First-principles data

## rhombohedral perovskite AlLaO3, silicon-on-aluminum substitution paired with an oxygen vacancy defect, lowest-energy configuration for each charge state
HSE06 results
remark: rough, as the host's stress is far from linear; the pair may not be bound; the supercell may bias an open shell's anisotropy; not checked against measurements
change in formation energy at a hydrostatic volume change of -1.5% (charge +2, Fermi level at the valence band top): -63 meV
change in formation energy at a hydrostatic volume change of +1.5% (charge +2, Fermi level at the valence band top): 52 meV
change in formation energy at +2% biaxial strain in the (001) plane (charge +2, Fermi level at the valence band top): 279 meV
change in formation energy at -1% strain under uniaxial stress along [100] in the most favourable orientation (charge +2, Fermi level at the valence band top): 132 meV
change in formation energy at +1% strain under uniaxial stress along [100] in the most favourable orientation (charge +2, Fermi level at the valence band top): 83 meV

## B-Nb2O5, beryllium-on-niobium substitution
DD-RSH-CAM results
remark: this charge state isn't settled
distance from the Be atom to its nearest neighbour, O (charge -3): 1.52 Å
displacement of the Be atom from the lattice site (charge -3): 1.03 Å

## the reaction SiHCl3* → SiHCl2* + Cl* on Co/Si-terminated CoSi(100) precovered with 0.6 iPr-dad per nm², 1.56 nm² cell, iPr-dad: 1,4-diisopropyl-1,4-diazabutadiene
optB88-vdW//rev-vdW-DF2 results
remark: the same calculation in rev-vdW-DF2 missed its lab check on clean surfaces' barriers; the clean surface's value is doubtful; the clean surface's cell may differ in width
energy of the transition state less that on the clean surface, both relative to the gas: -0.32 eV

## gas-phase oxidative addition TaHCp2 + GeH4 → TaH2(GeH3)Cp2
PBE0-D3(BJ)//ωB97X-D3(BJ) results
remark: the same calculation in ωB97M-V missed its lab check on activation energies; DFT didn't confirm the whole path; strong spin-orbit coupling is left out
transition-state enthalpy at 298 K (relative to the separated reactants, triplet path, step 1 of 2): 84.1 kJ/mol

## ZnF2(110) carrying one additional ZnF2 formula unit, reaction Zn* + F* + H(Me2amd)(g) → Zn(Me2amd)* + HF(g) (Me2amd = N,N'-dimethylacetamidinate) at the added Zn atom (originally bonded to 5 F), in-plane supercell area: 1.65 nm2
HSE06-D3(BJ)//r²SCAN+rVV10 results
remark: not checked against measurements
reaction energy of the ligand's uptake: -0.48 eV

## GeH3–SiH3 + H2O (aqueous Ge–Si cleavage assisted by NH3, SiGe cluster model), explicit solvation by 3 extra waters, 1 molar etchant, direct channel, not via an adduct
B3LYP-D4/C-PCM results
remark: this method missed its lab check; rough, as its top isn't a saddle; ωB97M-V's barriers for Ge and SiGe are far above those from measured etch rates
Gibbs energy rise at 25 °C (between the two points that set ωB97M-V's barrier): 162.2 kJ/mol

## orthorhombic rhodium silicide RhSi (Pnma, orthorhombic), freestanding [100]-oriented nanowire, 0.79 nm in diameter,, 20-atom Rh10Si10 repeat unit
RPBE on rescaled r²SCAN geometries results
remark: partly reconstructed from the ideal cut
calculated band gap: 0.16 eV

## theta-Al2O3, nitrogen-on-oxygen substitution paired with an aluminum vacancy defect, charge +4, at a 3-fold site of O, Cs symmetry, local vibrational mode: the highest of 3
r²SCAN results
remark: the structure may be metastable in r2SCAN
share of the mode's kinetic energy (on the defect's N): 0.71
share of the mode's kinetic energy (on an O 1.25 Å from the defect's N, the highest in share of 3 such): 0.17
share of the mode's kinetic energy (on an O 1.25 Å from the defect's N, the 2nd highest in share of 3 such): 0.05
share of the mode's kinetic energy (on an O 1.25 Å from the defect's N, the 3rd highest in share of 3 such): 0.05

## monoclinic ZrO2 (P2_1/c, monoclinic), interstitial carbon atom, M_tot = 0 μ_B at q = 0, M_tot = 1 μ_B at q = -1, metastable state at q = 0
DD-r²SCAN results
remark: one charge is never the lowest (negative U); a lower electronic state was found; the host also self-traps holes; such values missed their lab check
vertical emission energy if radiative (hole capture at charge -1): 2.47 eV
vertical photoionization energy (hole release from charge 0): 5.45 eV

## reaction SiO* → O* + Si* on Si-terminated Mo3Si(110) precovered with 17.7 Si per nm², periodic surface cell of 1.35 square nanometres
r²SCAN+rVV10//rev-vdW-DF2 results
remark: the same calculation in rev-vdW-DF2 missed its lab check on clean surfaces' barriers; the barrier may be too high, as the path starts above the reactants' lowest state; the search may have missed a lower arrangement of the layer
energy of the transition state relative to the gas-phase reactant: -2.18 eV
energy of the transition state less that on the clean surface, both relative to the gas: 0.09 eV

## F solute at the Σ19 (116)/[1-10] symmetrical tilt grain boundary of bcc W, one solute per 0.62 nm² of boundary area
PBEsol results
remark: only its sign in r2SCAN was checked against measurements
Rice-Wang change in the work of separation per solute atom (negative if embrittling) (solute left where the cleavage finds it): -2.94 eV

## sphalerite-type GaN with Be and Ge occupying 12.5% and 12.5% of the cation sublattice, respectively, no applied stress, one SQS realization with cell contents Ga36Be6Ge6N48
r²SCAN results
remark: not checked against measurements
lattice constant a: 4.430 Å

## TiSi2 (Cmcm), Fe migration by the vacancy mechanism, on Ti's site, paired with a vacancy of Ti, axes a < c < b
optB86b-vdW on r²SCAN geometries results
remark: the same calculation in r2SCAN missed its lab check; an upper bound
activation energy of diffusion at a fixed vacancy concentration: 3.69 eV

## tetragonal TiSrO3, osmium-on-titanium substitution, charge 0, spin 1, about C1 symmetry, nucleus: O with 1 Ti at 1.89 Å, 1 Os at 2.00 Å and 2 Sr at 2.69 to 2.70 Å, 2.0 Å from the atom with the most spin
HSE06 results
remark: some of the distortion may be the host's own
principal ¹⁷O hyperfine value (smallest in size): 1.91 MHz
principal ¹⁷O hyperfine value (middle in size): 3.78 MHz
principal ¹⁷O hyperfine value (largest in size): -5.48 MHz
core-polarization part of the isotropic ¹⁷O hyperfine coupling: 2.13 MHz

## cubic diamond (C), substitutional cobalt impurity, spin magnetic moments of 1 and 2 μB in charge states 0 and -1, respectively
r²SCAN results
remark: such energies were too low in their lab check
vertical emission energy if radiative (electron capture at charge 0): 1.20 eV
vertical photoionization energy (electron release from charge -1): 1.61 eV
vertical emission energy if radiative (hole capture at charge -1): 2.75 eV
vertical photoionization energy (hole release from charge 0): 3.16 eV

## orthorhombic intermetallic Cu3Al (Pmmn, orthorhombic), free-standing (100) nanofilm (thickness 0.63 nm), 3 atomic planes, setting with b longer than a, at 300 K, conduction along [010]
r²SCAN results
remark: not checked against measurements
ballistic conductance per width: 9.19 G₀/nm
ballistic conductance per cross-sectional area: 1.13 ×10¹⁵ S/m²
ratio to the bulk's ballistic conductance per area: 1.20
ratio to the bulk's conductivity (at the same constant relaxation time): 1.20

## the gas-phase reaction Ru(C2H5)Cp(CO) + Si(NH2)(OSiH3)3 → RuH(NHSi(OSiH3)3)(C2H5)Cp(CO), second reactant: a molecular model of an amino group on oxide; surface modeled: silicon oxynitride
r²SCAN-D4//ωB97X-D3(BJ) results
remark: not checked against measurements; a species has a lower, rearranged form
reaction enthalpy at 298 K: 25.6 kJ/mol

## HfF4 (100) surface, reaction Hf(dmae)* + 3 F* → Hf vacancy + HfF3(dmae)(g) (dmae = 2-dimethylaminoethoxide) at a top Hf atom (originally bonded to 6 F), in-plane supercell area: 1.52 nm2
HSE06-D3(BJ)//r²SCAN+rVV10 results
remark: not checked against measurements
desorption energy of the etch product: 4.07 eV

## hexagonal tantalum silicide TaSi2 (P6_222, hexagonal), beryllium diffusing by the vacancy mechanism, occupying the Si lattice site, associated with a missing Si atom
r²SCAN results
Bader charge of Be (in the lowest state): 1.13 e
magnetic moment of Be (in the lowest state): 0 μB
relaxation volume (in the lowest state): -3.2 Å³
shortest Be-Si distance (in the lowest state): 2.45 Å
shortest Be-Ta distance (in the lowest state): 2.61 Å

## F-43m AlAs with [Ge_Al] = 1.4×10²¹ cm⁻³ (6.25% of Al sites), neutral dopants arranged periodically, fixed undoped r2SCAN cell, without spin-orbit interaction
r²SCAN results
remark: not checked against measurements; its carriers are neither clearly free nor bound
mean energy of the minority-spin Ge s level in the conduction band (above the valence band edge): 1.90 eV
bottom of the minority-spin Ge s level in the conduction band (above the valence band edge): 1.63 eV
top of the minority-spin Ge s level in the conduction band (above the valence band edge): 2.03 eV
filling of the minority-spin Ge s level in the conduction band: 13 %
share on Ge of the minority-spin Ge s level in the conduction band: 29 %

## orthorhombic hafnium silicide HfSi2 (Cmcm, orthorhombic), interstitial hafnium
r²SCAN results
remark: not checked against measurements; its lowest form is Hf on Si's site plus Si interstitial; a lower path may exist
migration volume (along c): 1.2 Å³
Vineyard attempt frequency (along c): 19 THz
magnitude of the saddle's imaginary frequency (along c): 2.5 THz

## Mn cluster with 6 atoms on Pt(111), most favorable adsorption geometry found, cluster unreacted with the surface
PBEsol results
remark: the same calculation in r2SCAN+rVV10 missed its lab check
binding energy per atom against isolated adatoms (positive if bound): 0.00 eV
energy to detach one atom as an isolated adatom: 0.00 eV
binding energy per atom against free atoms (positive if bound): 4.37 eV
energy to split into adsorbed clusters of 4 and 2 atoms: 0.14 eV
energy to split into adsorbed clusters of 3 and 3 atoms: 0.04 eV

## substitutional Pd on the Ni site in amorphous Ni50Ta50, site-averaged
RPBE on r²SCAN geometries results
remark: not checked against measurements; a learned potential made the glass; only 2 sites gave a value; sites were chosen for an easy hop of the host's atom
binding energy to a neighbouring Ni vacancy (positive if they attract): 0.18 eV
barrier to hop into a neighbouring Ni vacancy: 1.35 eV

## WSi2(112) surface reaction SiF4* → SiF3* + F* (tetragonal structure, Si-terminated slab, 9.6 at./nm² of preadsorbed F), periodic surface cell of 1.24 square nanometres
optB88-vdW//rev-vdW-DF2 results
remark: the same calculation in rev-vdW-DF2 missed its lab check on clean surfaces' barriers; the surface itself rearranges; the layer rearranges into a higher form than its reference, and a lower one may exist; an adsorbed state may be short-lived; may include a further rebuilding of the surface
reverse activation barrier from the separately adsorbed products: 1.40 eV